Calculated properties

Formula & Space group & Case & Method & Computed band gap [eV] & experiment \\
\hline
barium silicide (BaSi2) & P6/mmm, No. 191 & +1% uniaxial strain along [11-20] & HSE06 & 0.00 & unstrained BaSi2 (Pnma): band gap = 1.3 eV \\
CdZn2Se3 & Imm2, No. 44 & - & optB86b-vdW & 0.80 & - \\
Hg3SeTe2 & I-4m2, No. 119 & - & PBE0 & 0.45 & - \\
MgPt2In & I4/mmm, No. 139 & - & LDA & 0.00 & - \\
Nb2ZrTiN4 & P3m1, No. 156 & on the lattice of Hf2ZrTiN4 & SCAN & 0.00 & - \\
Ti4AlAsN2 & P-6m2, No. 187 & - & HISS & 0.00 & - \\
RbCd2BO3BrCl & R3, No. 146 & - & r²SCAN & 3.02 & - \\
TlInSeCl6 & I-4, No. 82 & on the lattice of TlInSeBr6 & GW (G0W0 from HSE06) & 4.61 & - \\
rhombohedral dibismuth triselenide & R-3m, No. 166 & -4.5% uniaxial strain along [0001], other dimensions held & r²SCAN & 0.36 & unstrained Bi2Se3 (rhombohedral, R-3m): band gap = 0.3 eV (single crystal) \\
YScIn2N4 & C2/m, No. 12 & - & PBEsol & 1.89 & - \\
CaLa2Au & R-3m, No. 166 & - & PBEsol & 0.00 & - \\
La3NOSe2 & C2/m, No. 12 & - & DD-RSH-CAM & 2.99 & - \\